crystal, system, theory, remark, ²⁷Al Fermi contact coupling A_iso [MHz], ²⁷Al anisotropic hyperfine constant b (A∥ = a + 2b) [MHz]
sapphire (Al2O3), "gallium-copper pair (Ga_Al–Cu_i), charge +2, spin 1/2, about C1 symmetry, nucleus: Al with 6 O at 1.81 to 2.00 Å and 1 Cu at 2.24 Å, 2.24 Å from the atom with the most spin", DD-PBE0 on HSE06 geometries, the isotropic part lacks core polarization, -6.04, 0.97
2H-AlN, "hafnium-lithium pair (Hf_Al–Li_Al), charge 0, spin 1/2, about C1 symmetry, nucleus: Al with 4 N at 1.87 to 1.89 Å, 1.89 Å from the atom with the most spin, the higher in isotropic coupling's size of 2 such", PBEsol on HSE06 geometries, the isotropic part lacks core polarization, -23.0, 0.85